At the PBEsol level, the (10-11) surface plane of barium calcium bismuth bromide (BaCaBiBr) (#166) (13.5 Å film) shows an ionization potential (IP) of 3.65 eV. According to PET-OMat-S (machine-learned potential), the (110) surface plane of Hf-Pd-Ni compound HfPdNi (#107) (11.6 Å film) has a surface energy of 1.52 J m⁻². According to HSE12s, the (101) surface plane of lanthanum gold oxide (LaAuO) (#129) (7.0 Å film) has a theoretical min. direct gap of 1.067 eV. According to PBEsol, a (100) film of GeTe (about 12 Å thick) has an ionization potential (IP) of 4.22 eV. According to r2SCAN+rVV10, a substitutional Ni impurity at the Pd site (site 4 of 4) in Y-Pd-In compound YPd9In2 (#123) (1 in 18) has an average DOS within approximately ±0.4 eV of the Fermi level of 0.595 states/eV per atom, a spin polarisation in the vicinity of the Fermi level of -12.38 %, a net magnetic moment of the simulation cell (spin only) of 1.204 Bohr magnetons and a largest local magnetic moment (spin contribution) of 0.866 Bohr magnetons. At the r2SCAN level, a film, in (100) orientation, of calcium vanadium oxide (CaVO3) (about 8 Å thick) shows an average DOS within approximately ±0.2 eV of the Fermi level of 0.183 states/eV per atom, a spin polarisation in the vicinity of the Fermi level of 100 % and a largest local magnetic moment (spin contribution) of 1.251 Bohr magnetons. At the r2SCAN level, a sheet of CoPtSe4 (P2/m) (1 layer) (remark: doubtful: it includes the strain energy of another functional's geometry) shows a formation energy of -0.29 eV/atom. At the PET-OMat-S (machine-learned potential) level, a (010)-oriented LiNd2O3H surface (#71) (5.5 Å film) shows a surface energy of 1.22 J m⁻². At the MACE-MPA-0 (machine-learned potential) level, a neutral missing Hf atom in manganese hafnium arsenide (MnHfAs2) (#164) (32-atom cell, from the pure elements) shows an E_form of 1.98 eV. According to LDA, Ba2IrRhSb2F2 (P-4m2) has an average DOS within approximately ±0.4 eV of the Fermi level of 0.484 states/eV per atom. According to LDA, neutral Zr on the La site in lanthanum zirconium germanide (LaZrGe) (#129) (24-atom cell, from the pure elements) (remark: doubtful: it includes the strain energy of another functional's geometry) has an E_form of 0.88 eV. At the r2SCAN level, the Mn-Pt-Co-Ni compound MnPt4Co3Ni (#44) shows a V/N of 13.4 A^3/atom.